Simulation summary

Q: What does a mean-field microkinetic model on r2SCAN+rVV10//rev-vdW-DF2 (worse than guessing on published processes) give for thermal ALD of RhSi on Si-terminated MnP-type RhSi(011) (axes b < a < c) from [RhCl(PF3)2]2, then SiCl4, then H2 (doses: 10 Pa for 2 s then 100 Pa for 10 s then 100 Pa for 10 s, with 5 s purges) (remark: this model missed its lab check; growth from the precursor alone may be false; saturation is unsure, as dense layers rebuild the surface; self-limited growth, off the film's composition, with solid Rh2P favoured)?
A: The net Rh deposition per ALD cycle at 300 °C is 2.2 atoms/nm² and the net Si deposition per ALD cycle at 300 °C is 0.00 atoms/nm².

Q: What does r2SCAN ΔSCF on r2SCAN+rVV10 geometries give for a C atom (in C6H19AlN3; bonded to 3 H and N; C-N 1.44 Å; one of 4 alike) of reacted Al(NMe2)3 (turned into C6H19AlN3 (with H from the slab, on O)) on α-cristobalite SiO2(101) surface with 4.9 single silanol groups per nm² (adsorbed at an areal density of 0.61/nm²) (remark: not checked against measurements; other products may be lower)?
A: The C 1s XPS chemical shift from C bound to 3 H and one N in gas-phase Al[N(CH3)2]3 is 0.14 eV, the initial-state part of the C 1s shift (relative to C bonded to 3 H and N in gaseous Al(NMe2)3) is 0.62 eV and the final-state (screening) part of the C 1s shift (relative to C bonded to 3 H and N in gaseous Al(NMe2)3) is -0.48 eV.

Q: What does rev-vdW-DF2//r2SCAN+rVV10 give for AlMe2Cl adsorbed on bare monoclinic HfO2(-111) (coverage 0.76 per nm², intact) (remark: not checked against measurements)?
A: The Ead with ½ E([AlMe2Cl]2) as the gas-phase reference is -1.87 eV.

Q: What does DFT (r2SCAN) give for a Ga atom (bonded to 4 O; 3.43 Å from the defect) at interstitial H (charge +1; as a hydroxyl; nearest metals Ga at 2.5 Å, Ga at 2.6 Å, Ga at 2.9 Å, Ga at 3.0 Å and Ga at 3.3 Å) in amorphous-phase Ga2O3 (remark: such values missed their lab check; a learned potential made the glass)?
A: The nuclear quadrupole coupling constant C_Q of ⁷¹Ga is -12.5 MHz and the EFG asymmetry parameter η is 0.79.

Task: estimate the DFT (r2SCAN) result for nickel diffusion via vacancies in TaC (#225) (replacing carbon, with a carbon-site vacancy as its partner).
Answer: Bader charge on Ni in the most stable configuration -1.28 e, Ni magnetic moment in the lowest-energy configuration 0.0 μ_B, ground-state relaxation volume 6.2 Å^3 and d_min(Ni-Ta) in the lowest-energy configuration 2.37 angstrom

Task: estimate the PW6B95-D3(BJ)//ωB97X-D3(BJ) result for the addition channel of the gas-phase WO2Cl2 + CH3OH reaction leading to WO(CH3O)(OH)Cl2 (remark: not checked against measurements).
Answer: enthalpy of activation at 298 K (singlet pathway, from separated reactants) 35.8 kJ mol⁻¹

Task: estimate the scalar-relativistic r2SCAN result for a neutral K atom interacting with a neutral Ag atom in vacuum (lowest-energy electronic solution found, classical scattering integral over the repulsive part of the pair potential, Ag impact on K at rest, energy as E_lab) (remark: not checked against measurements).
Answer: nuclear contribution to the stopping cross section at 376 eV 598 eV Å², nuclear contribution to the stopping cross section at 1128 eV 1090 eV Å², nuclear contribution to the stopping cross section at 3759 eV 1980 eV Å² and nuclear contribution to the stopping cross section at 11277 eV 2930 eV Å²

Task: estimate the CCSD(T)//ωB97X-D3(BJ) result for the gas-phase dissociation Se(SiMe3) → Se + SiMe3 (remark: not checked against measurements).
Answer: bond dissociation energy (BDE) at 0 K 3.39 eV

Q: What does r2SCAN+rVV10 give for In(acac)3 adsorbed on fluorinated bixbyite In2O3(111), with 10.1 F per nm² (coverage 0.56 per nm², intact) (remark: not checked against measurements; partly dissociated, with a bond stretched by over 18%; one of several forms of this termination)?
A: The electronic adsorption energy ΔE_ads, exothermic negative is -2.56 eV.

Q: What does DD-r2SCAN + one-dimensional multiphonon theory with HSE06 coupling give for the complex formed by a silicon atom occupying a gallium lattice site and a nitrogen vacancy in wurtzite GaN (μ_tot(q = +3) = 1 μB, μ_tot(q = +2) = 0 μB, q = +2 in a metastable atomic configuration) (remark: one charge is never the lowest (negative U); the pair isn't bound at some charges; from an extrapolated curve; other routes probably dominate; such values missed their lab check badly, and real capture can be far faster)?
A: The direct multiphonon electron capture cross-section at 300 K, charge state +3 is 5.1e-23 cm².

Q: What does DFT (r2SCAN) give for interstitially incorporated Li in amorphous Al3O3N (total charge +1, sample mean over the set of cells) (remark: a learned potential made the glass)?
A: The Bader charge of Li at the start of migration is 0.90 e, the total spin magnetic moment at the initial NEB endpoint is 0 μ_B, the nearest-neighbor distance of Li in the initial state of migration is 1.90 angstrom and the strain energy of the amorphous host at the initial state of the hop is 0.70 eV.

Task: estimate the HSE06 on r2SCAN geometries result for an O atom (bonded to 3 In; 3.34 Å from the defect) at interstitial H (charge +1; as a hydroxyl; nearest metals Ga at 2.5 Å, In at 2.7 Å, In at 2.8 Å, Ga at 3.1 Å and In at 3.1 Å) in amorphous-phase InGaZnO4 (remark: such values missed their lab check; a learned potential made the glass).
Answer: ¹⁷O quadrupole coupling constant (C_Q) 5.17 MHz

Q: What does r2SCAN+rVV10 give for the reaction HfCp(NMe2)3 → C11H22HfN3* + H* (by C-H scission; HfCp(NMe2)3 = (cyclopentadienyl)tris(dimethylamido)hafnium) at a full inhibitor layer of hexafluoroacetylacetone (enol) (bound by Hhfac → C5HO2F6* + ½ H2; 2.0 per nm²), less one molecule per cell, on bare W(110) slab (supercell area of 1.48 nm²) (remark: not checked against measurements; an unconfirmed saddle)?
A: The TS energy relative to separated reactants is -1.68 eV, the Ea from the adsorbed state is 1.08 eV and the change in transition-state energy on inhibition, inhibited minus uninhibited, most favourable site on each surface is 1.53 eV.

Task: estimate the PBEsol on HSE06 geometries result for the complex formed by a carbon atom occupying an oxygen lattice site and an oxygen vacancy in ordered Hf0.5Zr0.5O2 (#7) (polar orthorhombic phase, Hf and Zr in alternate (001) planes, charge +3, spin 1/2, on the O site with 1 Hf and 2 Zr at a mean 2.11 Å and the O site with 2 Hf and 1 Zr at a mean 2.11 Å, about C1 symmetry, nucleus: O with 2 Hf at 2.08 to 2.22 Å and 2 Zr at 2.14 to 2.25 Å, 4.23 Å from the atom with the most spin).
Answer: a_iso(¹⁷O) -7.32 MHz, axial component of the ¹⁷O hyperfine tensor, (A∥ − A_iso)/2 -3.87 MHz, e²qQ/h for ¹⁷O -1.34 MHz and net spin within the atom's Voronoi cell 0.024 electrons

Q: What does HSE06-D3(BJ)//r2SCAN+rVV10 give for the etch step (*Si)3Si• + SF4(g) → (*Si)3SiF + SF3(g) (the dangling bond taking F from SF4) on H-terminated Si(111) (one H per surface Si atom) (in-plane cell area of 1.15 nm²) (remark: its k-points omit Γ, so the gap may be too wide)?
A: The calculated energy gap Eg of the thin slab with its surface states prior to the reaction is 1.49 eV, the highest occupied level of the slab relative to the vacuum level before reaction is -5.30 eV, the lowest unoccupied orbital energy of the initial slab on the absolute vacuum scale is -3.80 eV and the calculated thin-slab energy gap at the reaction saddle point, taking surface states into account is 1.10 eV.

Task: estimate the HSE06 on r2SCAN geometries result for interstitial Ru in a-C:H (36 at.% H) (averaged over the lowest-energy site in each cell) (remark: not checked against measurements; the glass is a bond-switching model; inside a band).
Answer: (+2/+1) level relative to the valence band maximum -0.84 eV